Simulation summary

* gaseous benzotriazole, N atom (bonded to 2 N), free molecule: RPBE ΔSCF on r²SCAN+rVV10 geometries vacuum-referenced N 1s core-level binding energy calibrated against one experimental peak 406.00 eV, N 1s BE shift from N with 3 bonded H neighbors in NH3 vapor 0.48 eV
* β-Si3N4(0001) termination carrying 6.0 NH2 + 6.0 NH per nm², N atom (in BClH2N; bonded to 2 H and B; donating an H bond to N) of the adsorbed product of the step N-BCl2* + NH3 → N-BCl(NH2)* + HCl (earlier: BCl3 binds at N-H and loses Cl as HCl), at a coverage of 0.67/nm²: r²SCAN ΔSCF on r²SCAN+rVV10 geometries (remark: its lab check passed, but had no case like this; the product may have lower forms) N 1s core-level binding energy (CLBE, from the surface's pre-adsorption vacuum level, aligned to one measured peak) 402.54 eV, N 1s binding energy shift relative to the substrate peak 2.12 eV, N 1s BE shift from the substrate line (initial-state part only) 0.94 eV, final-state contribution to the N 1s core-level shift relative to the substrate peak 1.18 eV
* silanol-terminated SiO2 (α-cristobalite, (101) face) with 4.9 single ≡Si–OH sites per nm², N atom (in C7H19HfN2O; bonded to 2 C and Hf; one of 2 alike) of the adsorbed product of the step O-Hf(NEtMe)3* + MeOH → O-Hf(NEtMe)2(OMe)* + HNEtMe (earlier: Hf(NEtMe)4 binds at O-H and loses NEtMe as HNEtMe), at a coverage of 0.61/nm²: r²SCAN ΔSCF on r²SCAN+rVV10 geometries (remark: its lab check passed, but had no case like this; the product may have lower forms) N 1s core-level binding energy (CLBE, from the surface's pre-adsorption vacuum level, aligned to one measured peak) 402.63 eV
* Si(100)-(2×1), with one H on each dimer atom, N atom (in C6H19AlN3; bonded to H, 2 C and Al) of reacted Al(NMe2)3 (turned into C6H19AlN3 (with H from the slab, on Si)), coverage 0.85 per nm²: PBEsol ΔSCF on r²SCAN+rVV10 geometries (remark: its lab check passed, but had no case like this; other products may be lower) N 1s core-level binding energy (CLBE, from the surface's pre-adsorption vacuum level, aligned to one measured peak) 405.54 eV
* adsorbate-free Ru(0001), N atom (in C2H6N; bonded to 2 C, and to 2 Ru of the surface) of reacted Ta(NMe2)5 (split into C8H24N4Ta (on Ru) and C2H6N (on Ru)), at a coverage of 0.99/nm²: PBEsol ΔSCF on r²SCAN+rVV10 geometries (remark: its lab check passed, but had no case like this; other products may be lower) BE(N 1s) relative to the Fermi edge with single-line experimental calibration 398.76 eV
* bare (100) face of MgO, N atom (bonded to 2 H and N, and to Mg of the surface; one of 2 alike) of intact adsorbed N2H4, at a coverage of 0.71/nm²: PBEsol ΔSCF on r²SCAN+rVV10 geometries N 1s core-level binding energy (CLBE, from the surface's pre-adsorption vacuum level, aligned to one measured peak) 405.74 eV
* p(2×2)-O/Ir(111) (0.25 ML, fcc hollow), N atom (bonded to 2 C and Zr; N-C 1.37 to 1.45 Å, N-Zr 2.15 Å; one of 2 alike) of intact adsorbed ZrCp(NMe2)3, at a coverage of 0.98/nm²: r²SCAN ΔSCF on r²SCAN+rVV10 geometries (remark: its lab check passed, but had no case like this) BE(N 1s) relative to the Fermi edge with single-line experimental calibration 397.36 eV
* AlN(0001) with its top Al layer fully capped by NH2 and NH3 in a 3:1 ratio, surface N atom (bonded to 3 H and Al; donating 2 H bonds to F, donating 2 H bonds to N; level with the adsorbate-free surface's top heavy atom) beside reacted hexafluorobutadiene (split into C4HF5 (with H from the slab, on N) and F (with no bond to the surface)), at a coverage of 1.00/nm²: HSE06 ΔSCF on r²SCAN+rVV10 geometries (remark: its lab check passed, but had no case like this; the slab has an unscreened polarization field; the slab's own field lowers the top's lines by roughly 0.55 eV against the substrate's; other products may be lower) N 1s core-level binding energy (CLBE, from the surface's pre-adsorption vacuum level, aligned to one measured peak) 402.51 eV, N 1s binding energy shift relative to the substrate peak 1.75 eV
* adsorbate-free Rh(111), N atom (bonded to H and 2 C, and to Rh of the surface) of intact adsorbed pyrrole, at a coverage of 1.01/nm²: RPBE ΔSCF on r²SCAN+rVV10 geometries (remark: its lab check passed, but had no case like this) BE(N 1s) relative to the Fermi edge with single-line experimental calibration 400.22 eV
* amorphous Al2O3 bearing 7.2 OH groups per square nanometer, N atom (bonded to 3 H, and to Al of the surface) of intact adsorbed NH3, at a coverage of 0.90/nm²: PBEsol ΔSCF on r²SCAN+rVV10 geometries (remark: one small patch, and a learned potential made the glass; the surface is metastable, as it has a lower form) N 1s core-level binding energy (CLBE, from the surface's pre-adsorption vacuum level, aligned to one measured peak) 406.61 eV
* amorphous HfO2 bearing 6.7 OH groups per square nanometer, N atom (bonded to 2 C and Zr, and to Hf of the surface) of intact adsorbed Zr(NMe2)4, at a coverage of 0.84/nm²: r²SCAN ΔSCF on r²SCAN+rVV10 geometries (remark: its lab check passed, but had no case like this; one small patch, and a learned potential made the glass; at best metastable, as a reacted form is lower; a bond of the surface opens) N 1s core-level binding energy (CLBE, from the surface's pre-adsorption vacuum level, aligned to one measured peak) 402.81 eV
* bilayer of a-HfO2 on top of a-In2O3, added N atom (bonded to 1 H at 1.02 Å, 1 O at 1.40 Å and 2 In at 2.13 to 2.16 Å; 1.1 Å into the amorphous In2O3 from the interface) at an O vacancy with added NH (charge +2; 1.3 Å into the amorphous In2O3 from the interface) in a stack: r²SCAN ΔSCF on HSE06 geometries (remark: atoms' shifts narrowly missed their lab check; one small model of the interface; includes a wider rearrangement of the stack) binding energy (BE) of nitrogen 1s electrons referred to the top of the valence band of amorphous In2O3, calibrated using one measured line 397.89 eV
* uncovered, distorted (100) face of TaN in its cubic phase, surface N atom (bonded to 4 Ta, and to Si of the adsorbate; 0.3 Å above the adsorbate-free surface's top heavy atom) beside reacted SiHMe3 (split into C3H9Si (on N) and H (on Ta)), at a coverage of 0.65/nm²: PBEsol ΔSCF on r²SCAN+rVV10 geometries (remark: its lab check passed, but had no case like this; the thin slab distorts; the surface is metastable, as it has a lower form; the slab is probably too thin, so it may be 0.4 eV off; other products may be lower) BE(N 1s) relative to the Fermi edge with single-line experimental calibration 398.29 eV, N 1s binding energy shift relative to the substrate peak -0.35 eV
* adsorbate-free Mo(110), N atom (bonded to N, and to 3 Mo of the surface; one of 2 alike) of intact adsorbed N2, at a coverage of 0.89/nm²: r²SCAN ΔSCF on r²SCAN+rVV10 geometries BE(N 1s) relative to the Fermi edge with single-line experimental calibration 398.35 eV
* bilayer of a-Al2O3 on top of a-InGaZn4O7, added N atom (bonded to 3 Al at 1.85 to 1.91 Å and 1 Zn at 2.04 Å; 2.4 Å into the amorphous Al2O3 from the interface) at an O vacancy with 2 N in place of 2 O beside it (charge 0; 1.3 Å into the amorphous Al2O3 from the interface) in a stack: r²SCAN ΔSCF on HSE06 geometries (remark: atoms' shifts narrowly missed their lab check; one small model of the interface; includes a wider rearrangement of the stack; atoms move off their sites) binding energy (BE) of nitrogen 1s electrons referred to the top of the valence band of amorphous InGaZn4O7, calibrated using one measured line 393.78 eV
* TiN(111), with a full layer of F in the places of the next N, surface N atom (bonded to 6 Ti; 2.3 Å below the surface's top heavy atom; one of 12 alike): PBEsol ΔSCF on r²SCAN+rVV10 geometries (remark: its lab check passed, but had no case like this; an idealized termination) BE(N 1s) relative to the Fermi edge with single-line experimental calibration 397.86 eV, N 1s binding energy shift relative to the substrate peak 0.42 eV
* pristine C54 TiSi2(001), N atom (bonded to 2 C and Si, and to Ti of the surface) of intact adsorbed SiMe3(NMe2), at a coverage of 0.64/nm²: RPBE ΔSCF on r²SCAN+rVV10 geometries (remark: its lab check passed, but had no case like this; the thin slab distorts; the surface is metastable, as it has a lower form; a bond of the surface opens) BE(N 1s) relative to the Fermi edge with single-line experimental calibration 399.86 eV
* adsorbate-free W(110), N atom (in C2H6N; bonded to 2 C, and to 2 W of the surface; one of 2 alike) of reacted Sn(NMe2)4 (split into C4H12N2Sn (on W) and 2 × C2H6N (on W)), at a coverage of 0.88/nm²: PBEsol ΔSCF on r²SCAN+rVV10 geometries (remark: its lab check passed, but had no case like this; other products may be lower) BE(N 1s) relative to the Fermi edge with single-line experimental calibration 398.77 eV
* gaseous tris(dimethylamido)aluminium (Al(NMe2)3), N atom (bonded to 2 C and Al; one of 3 alike), free molecule: HSE06 ΔSCF on r²SCAN+rVV10 geometries (remark: its lab check passed, but lacked some of these elements) vacuum-referenced N 1s core-level binding energy calibrated against one experimental peak 403.45 eV, N 1s BE shift from N with 3 bonded H neighbors in NH3 vapor -2.07 eV
* amorphous HfO2 layer between (001)-oriented TiN electrodes with an additional 5.2 oxygen atoms per square nanometre, N atom (bonded to 1 N at 1.38 Å and 3 Ti at 2.10 to 2.25 Å; bonded to the added N; in the electrode's outer plane) at interstitial N (1.2 Å outside the electrode's outer plane) in a stack: LAK ΔSCF on r²SCAN geometries (remark: atoms' shifts narrowly missed their lab check; one small model of the interface; the stack has a lower, rebuilt form; includes a wider rearrangement of the stack) N 1s XPS peak position in binding energy (E_F = 0, calibrated to one measured peak) 397.75 eV, N 1s binding energy shift with respect to the average peak position within the electrode without the defect 0.51 eV